Calculated properties

calcium platinum hydride CaPtH4 (space group Immm), (0 0 1) slab, 10.2 Å film / TM / ionization potential: 6.1 eV
Pt3Cu2 intermetallic (space group P-3m1), Zn_Cu, 1 in 14 / r2SCAN meta-GGA / density of states within about 0.4 eV of the Fermi level: 0.733 states/eV per atom
BaBiSbO4 (space group C2/m) / PBEsol+D3 (remark: doubtful: it includes the strain energy of another functional's geometry) / energy of mixing from BaBi2O4 and BaSb2O4 in the C2/m structure: -0.744 meV/atom
ordered Hf1.5Zr1.5ZnO (space group Cm) / DFT (PBEsol) / density of states within about 0.4 eV of the Fermi level: 0.660 states/eV per atom / shear modulus (Hill average): 81.55 GPa / Young's modulus (Hill average): 207.5 GPa / highest zone-centre vibration of the computed cell: 461.4 cm⁻¹ / energy of mixing from Zr3ZnO and Hf3ZnO in the Cmcm structure: -0.033 meV/atom / Poisson's ratio (Hill average): 0.272
FeNi5Pt8In2 intermetallic (space group Fmmm) / MACE-MPA-0 (machine-learned potential) / volume: 15 Å³/atom
lanthanum tin germanide La5SnGe2 (space group Fmmm), neutral Va_La (8-fold site), 32-atom cell / DFT-LDA / density of states within about 0.4 eV of the Fermi level: 0.944 states/eV per atom
MgCe intermetallic (space group Pm-3m), (1 1 0) slab, 8.0 Å film / PBEsol+SOC / work function: 3.3 eV
ordered SrTe0.5Se2.5 (space group Cmm2) / r2SCAN+rVV10 / formation energy: -1.2 eV/atom
Cr4InAlC2 (space group P-6m2), (11-20) surface, 5.7 Å film / r2SCAN meta-GGA / magnetic moment: 1.0 μB/atom
cesium vanadium selenide CsVSe2 (space group C2/c), (0 0 1) slab, 8.0 Å film / HSE06 hybrid DFT / largest spin moment on one atom: 1.988 μB
barium magnesium silver germanide BaMgAgGe2 (space group I-4m2), (1 0 0) slab, 9.0 Å film / DFT (PBEsol) / density of states within about 0.2 eV of the Fermi level: 0.452 states/eV per atom
KNbO3 (space group P4mm), Cr substituting for Nb, 16.7% Cr / DFT (PBEsol) / calculated gap between filled and empty levels: 0.225 eV
YbPdBi (space group F-43m), neutral Yb-on-Bi antisite, 24-atom cell, from the pure elements / MS-PBEl (remark: doubtful: it includes the strain energy of another functional's geometry) / formation energy: 0.7 eV
TlCdInBr6 (space group P312), (11-20) surface, 3.5 Å film / r2SCAN meta-GGA / ionization potential: 7.3 eV
BaIrGa2 intermetallic (space group P63/mmc), (10-10) slab, 11.1 Å film / r2SCAN meta-GGA / density of states within about 0.2 eV of the Fermi level: 0.719 states/eV per atom
n = 2 Ruddlesden–Popper Sr3Ti2O7, Ag_Ti, 10% Ag / HSE06 hybrid DFT / calculated gap between filled and empty levels: 1.785 eV / largest spin moment on one atom: 0.402 μB
Cd2ZnS2Te (space group Imm2), (010) surface, 4.2 Å film / r2SCAN meta-GGA / surface energy: 0.3 J/m2
Fe3Ga2 (space group R-3m) / BLYP / density of states within about 0.2 eV of the Fermi level: 0.608 states/eV per atom / spin polarisation near the Fermi level: -35.03 % / largest spin moment on one atom: 2.241 μB
DyAu2Al2 intermetallic (space group P4/nmm), (1 0 0) slab, 4.3 Å film / BLYP+U+SOC / calculated band gap: 0.0 eV
iridium germanide IrGe (space group Pnma), (1 1 0) slab, 7.5 Å film / r2SCAN meta-GGA / work function: 4.8 eV
Zr5MoRh4 (space group P4/mmm), (110) surface, 7.0 Å film / DFT (PBEsol) / density of states within about 0.2 eV of the Fermi level: 0.907 states/eV per atom
TlSbO3 (space group R-3), F_O, 1 in 18 / HSE06 hybrid DFT (remark: doubtful: it relaxed to a cell whose proportions differ from the given one's by over 8%) / calculated widest gap near the Fermi level: 1.644 eV / calculated gap between filled and empty levels: 1.424 eV / net spin moment of the cell: 1 μB / largest spin moment on one atom: 0.157 μB
Ir2CuZn (space group P4mm), neutral Zn-on-Ir antisite (next to 4 Cu and 8 Ir), 32-atom cell, from the pure elements / DFT (PBEsol) / formation energy: -0.3 eV
Ni4Cu5 intermetallic (space group I4/mmm), (1 0 1) slab, 9.5 Å film / HSE06 hybrid DFT (remark: doubtful: it includes the strain energy of another functional's geometry) / surface energy: 1.2 J/m2
ordered InSe0.25S0.75, sheet / vdW-DF-C09 (remark: doubtful) / ionization potential: 6.4 eV
MnTe2S6 (space group C2/m), sheet, 1 layer / r2SCAN+rVV10 / cleavage energy: 0.3 J/m2
Mg2ZnSb2 (space group P3m1) / MS-PBEl / calculated gap between filled and empty levels: 0.000 eV
La5B2N4O2 (space group P-1), neutral La vacancy (6-fold site), 26-atom cell, from the pure elements / r2SCAN meta-GGA / formation energy: 2.6 eV
ordered Sn0.5Ge0.4375Si0.0625 (space group P3m1) / r2SCAN meta-GGA / lattice constant a: 4.315 Å / lattice constant c: 28.50 Å
CoAl2TeO8 (space group Cmmm), (010) surface, 9.5 Å film / HSE06 hybrid DFT (remark: doubtful: it includes the strain energy of another functional's geometry) / surface energy: 0.6 J/m2
Nb2Pt3 intermetallic (space group Immm), (0 0 1) slab, 7.1 Å film / DFT (PBEsol) / density of states within about 0.2 eV of the Fermi level: 1.632 states/eV per atom
ScZrCu10 intermetallic (space group Pmmm), neutral B_i, 24-atom cell / DFT-LDA / density of states within about 0.4 eV of the Fermi level: 0.547 states/eV per atom